Task: estimate the DFT-r2SCAN result for AuInSn (space group No. 216).
Answer: tin 5s occupation number per atom 1.5, centre of gravity of the occupied Sn 5s states with respect to the Fermi energy -7.22 eV, tin 5p occupation number per atom 2.6 and centre of gravity of the occupied Sn 5p states with respect to the Fermi energy -3.59 eV

Q: What does r2SCAN+rVV10 give for La2SnI8 (space group No. 12)?
A: The minimum Sn–I interatomic distance is 3.14 Å and the minimum La–I interatomic distance is 3.17 Å.